Calculated properties

reaction Ru(PhEt)(chd)* → Ru(cyclo[CH2CHCHCHCHCH])(PhEt)* + H* on Ru(0001) precovered with 7.5 O per nm², 1.59 nm² cell, PhEt: ethylbenzene, chd: 1,3-cyclohexadiene
functional: RPBE//rev-vdW-DF2
remark: any barrier to entering the layer is left out; the top lies below the separated reactants or products
E_TS relative to the gas-phase reactant: 0.70 eV

the reaction AlH2F* → AlHF* + H* on Al/Ni-terminated NiAl(110)
functional: harmonic transition-state theory on RPBE//rev-vdW-DF2
log10(k_1/s⁻¹), forward step, T = 200 °C: 12.6
log10(k_1/s⁻¹), forward step, T = 300 °C: 12.7
log10(k_1/s⁻¹), forward step, T = 400 °C: 12.8
log10 k_b (s⁻¹ per site, unit coverages) at 300 °C: 9.9
log10 of the fraction of gas-phase collisions with the surface that lead to reaction at 300 °C: 0.0

NaCl-type MgO with 4 Be substituted for Mg per 16 formula units, one quasi-random cell, (111) film clamped to the lattice of VN, space group P1, pseudocubic axes a ≤ b ≤ c, single domain at 0 K and fixed strain
functional: r²SCAN+rVV10 with PBEsol's Born charges and ε∞
remark: this method missed its lab check; for one orientation of the dopants; r2SCAN+rVV10 misses the rise in permittivity seen in real (Be,Mg)O films
average static dielectric constant: 9.55
zero-frequency dielectric constant for E ⊥ film plane: 10.0
static k-value in the a direction: 9.48
static dielectric tensor component ε_bb: 8.96
static permittivity parallel to the c axis: 10.2

Si2N2O (Cmc21), B on Si's site next to a vacancy of O, charge 0, spin 1/2, about C1 symmetry, nucleus: N with 3 Si at 1.72 to 1.74 Å, 1.74 Å from the atom with the most spin
functional: DFT-HSE06
integrated p spin density inside the atomic PAW sphere: 0.054 electrons

amorphous Ta₂O₅ with 4.7 OH/nm², reaction O-[C5H13O2Si]* + Hf(NMe2)4 → O-Hf(NMe2)3* + [C5H13O2Si]NMe2 (Hf(NMe2)4 = tetrakis(dimethylamido)hafnium) at a full inhibitor layer of trimethoxy(propyl)silane (bound by Si(nPr)(OMe)3 + H* → SiC5H13O2* + CH4O; 1.6 per nm²), surface cell area 1.27 nm², p = 10 Pa
functional: transition-state theory on rev-vdW-DF2//r²SCAN+rVV10
remark: not checked against measurements; an unconfirmed saddle; one patch of a glass that a learned potential made; the slab has a lower form; with estimated vibrations
log10 of the first-order rate constant for reaction of the adsorbed species, in s⁻¹, at 250 °C: -11.8

amorphous In-Ga-Zn oxide (In:Ga:Zn = 2:3:1), O atom (bonded to 1 In, 1 Ga and 1 Zn; 2.84 Å from the defect) at an O vacancy (charge 0; the missing O was bonded to 1 In and 2 Ga; nearest metals Ga at 1.4 Å, Ga at 1.7 Å, In at 2.3 Å, Ga at 3.5 Å and Zn at 3.6 Å)
functional: DFT-r2SCAN
remark: such values missed their lab check; a learned potential made the glass
C_Q(¹⁷O): 2.98 MHz
electric-field-gradient (EFG) asymmetry η: 0.74

amorphous SiO₂ with 4.1 OH/nm², reaction O-H* + APTES → O-Si(OEt)2(C3H8N)* + EtOH (APTES = (3-aminopropyl)triethoxysilane), slab cell with a surface area of 1.45 nm²
functional: optB88-vdW//r²SCAN+rVV10
remark: not checked against measurements; one patch of a glass that a learned potential made; the slab has a lower form
E(adsorbed products) − E(separated reactants): -1.48 eV
net reaction energy with reactants and products at infinite separation: -1.13 eV
annealed-surface reaction energy, separated reactants to separated products: -1.31 eV
by-product desorption energy: 0.35 eV

0.25 ML O(fcc)/Ir(111)-(2×2), F atom (bonded to Ir of the surface; one of 2 alike) of reacted XeF2 (split into Xe (on Ir) and 2 × F (on Ir)), θ = 0.98 nm⁻²
functional: r²SCAN ΔSCF on r²SCAN+rVV10 geometries
remark: not checked against measurements; other products may be lower
F 1s CLS vs. Xe-bonded F in gas-phase XeF₂ (WF of the adsorbate-free surface added): -3.83 eV
F 1s binding-energy shift excluding final-state relaxation, relative to F bound to Xe in gaseous XeF₂ and aligned to the vacuum level by adding the adsorbate-free work function: -0.71 eV
F 1s final-state shift (screening part only) vs. Xe-bonded F in XeF₂(g), after adding the adsorbate-free surface work function: -3.12 eV

amorphous WO₃ slab with a surface OH density of 4.1 per nm², modeling the native oxide on tungsten, reaction O-H* + MoO2Cl2 → O-MoO2Cl* + HCl at a full inhibitor layer of ethanol (bound by EtOH + OH* → C2H5O* + H2O; 3.4 per nm²), surface cell area 1.46 nm², p = 10 Pa
functional: transition-state theory on optB88-vdW//r²SCAN+rVV10
remark: not checked against measurements; one patch of a glass that a learned potential made; with estimated vibrations
activation energy for reaction out of the adsorbed state from the Arrhenius equation at 400 °C: 1.05 eV
log10 of the first-order rate constant for reaction of the adsorbed species, in s⁻¹, at 400 °C: 5.4
log k_b (base 10, backward reaction, s⁻¹) at 400 °C: 10.4
log10 of the reactive uptake coefficient at 400 °C: -5.9

Ta (Im-3m), H migration by the interstitial mechanism, at the highest saddle for diffusion in three dimensions, H next to 5 Ta
functional: DFT-r2SCAN
lower H vibrational frequency ħω normal to the jump path in a rigid host lattice: 164 meV
upper local-mode energy ħω_⊥ of hydrogen transverse to the path (frozen host): 237 meV

gas-phase reaction Ti(C5Me5)(OH)3 → Ti(C5Me5)(OH)2 + OH
functional: ωB97M-V//PBE0-D3(BJ)
remark: not checked against measurements
BDE_298: 396.3 kJ mol⁻¹
ΔG_rxn at 298 K and 1 bar: 344 kJ mol⁻¹
ΔG_rxn at 500 K and 1 bar: 310 kJ mol⁻¹
ΔG_rxn at 700 K and 1 bar: 276 kJ mol⁻¹

gas-phase reaction MoCl5 + SiH3OSiOSiH3 → Mo(SiCl(OSiH3)2)Cl4, second reactant: a molecular model of a twofold Si, which is a silylene; surface modeled: silica
functional: ωB97X-D3(BJ)
remark: the new group bends back onto the metal, which a surface may not allow
molar reaction entropy Δ_rS at T = 298 K and p = 1 bar: -203.5 J/(mol K)
zero-point energy difference (products minus reactants): 8.9 kJ mol⁻¹